DFT results

| compound | symmetry | method | ΔH_f [eV atom⁻¹] |
|---|---|---|---|
| 1T-Sc2CCl2 | P-3m1 | r2SCAN+rVV10 | -1.87 |
| YHfGe2N5 | P21/c | r2SCAN | -0.95 |
| copper nickel hafnium oxide CuNiHfO4 | P1 | r2SCAN+U | -2.14 |
| TaV3Cr2B4 | I4/m | r2SCAN | -0.69 |